## Bi4V2O11 (P-1), silicon substituting for vanadium (Si_V)
r²SCAN with HSE06 band edges results
remark: further charges may be stable
no. of unpaired e⁻ (charge 0): 1
no. of unpaired e⁻ (charge -1): 0.00

## Ba3Sb2S7 (C2/c), chlorine substituting for sulfur (Cl_S), site 8f at 0.25 0.1 0.63
r²SCAN+rVV10 with HSE06 band edges results
remark: further charges may be stable
PL FWHM (300 K, hole capture, initial charge 0): 0.45 eV

## tetragonal SiS2, arsenic substituting for silicon (As_Si)
r²SCAN with HSE06 band edges results
ZPL energy for hole capture by the -1 charge state: 2.25 eV
reorganisation energy λ for hole capture by a centre of charge -1: 0.58 eV
average phonon energy ⟨ħω⟩ for hole trapping at a defect of charge -1: 36 meV
lower limit of the Huang-Rhys parameter for hole capture at q = -1: 16.2
classical barrier for nonradiative hole capture in charge state -1: 1.19 eV
Eem (radiative h⁺ capture, initial charge -1): 1.67 eV

## Sr5(PO4)3F (P63/m), (10-11) surface, ending in half a plane of O over Sr, half a plane of O and O, from the bulk band edges
hybrid DFT (HSE06) results
E_vac − E_VBM: 6.73 eV

## TaSe3 (P21/m)
r²SCAN+rVV10 results
calculated band gap energy Eg of the free-standing monolayer: 0.00 eV

## CaTiN2 (Pmmn), (010) facet, CaTiN2 termination above CaTiN2, from the bulk band edges
DFT (r2SCAN) results
E_vac − E_VBM: 3.95 eV

## Ca3VN3 (Cmcm), carbon substituting for nitrogen (C_N), site 8g at 0.19 0.62 0.25
hybrid DFT (HSE06) results
acceptor ionization energy (0/-): 0.83 eV
(0/-) charge transition level below the CBM: 1.06 eV

## beta-Li3PO4, chlorine substituting for oxygen (Cl_O), site 4b at 0.21 0.69 0.4, in the growth that favours it most
r²SCAN with HSE06 band edges results
formation energy E_f of the defect with charge +1 for a Fermi level at the top of the valence band: -1.62 eV
formation energy E_f of the defect with charge 0 for a Fermi level at the top of the valence band: 3.65 eV
formation energy E_f of the defect with charge -1 for a Fermi level at the top of the valence band: 9.01 eV

## DyCu4Au (F-43m), (111) facet, 3 Cu termination above Au and, on the other side, Dy termination above Cu
DFT (r2SCAN) results
surface energy averaged over both terminations: 1.53 J m-2
half the trace of the mean surface stress tensor (tensile positive): 1.8 N/m

## double perovskite Pb2MgTeO6 (Fm-3m), (111) facet, a half layer of Mg termination above PbO3
DFT (r2SCAN) results
surface formation energy: 0.92 J m-2

## Ni1.5Pd1.5B (Pnma), configurationally random alloy
DFT (r2SCAN) results
mixing enthalpy ΔH_mix: 81.7 meV/atom
solid-solution interaction parameter W: 0.436 eV per shared site
crystallographic density Dx: 9.74 g/cc
unit-cell volume increase over the Vegard value: 1.6 %

## EuPd2Si2 (I4/mmm), (001) facet, Si termination above 2 Pd
DFT (r2SCAN) results
work function: 4.66 eV

## GdTi0.25Ga0.75O3 (Pnma), configurationally random alloy
hybrid DFT (HSE06) results
calculated bandgap energy: 2.57 eV

## Pa3Rh3Sb4 (I-43d), tellurium substituting for antimony (Te_Sb)
hybrid DFT (HSE06) results
remark: further charges may be stable
(+/0) charge transition level above the VBM: 0.53 eV
donor ionization energy (+/0): 0.38 eV

## YAsP4 (P21/m), (010) surface, ending in P over P and P, from the bulk band edges
DFT (r2SCAN) results
E_vac − E_VBM: 5.69 eV

## AlAs, (110) facet, AlAs termination above AlAs, from the bulk band edges
hybrid DFT (HSE06) results
E_vac − E_VBM: 5.78 eV
observed: AlAs (F-43m): ionisation energy = 6 eV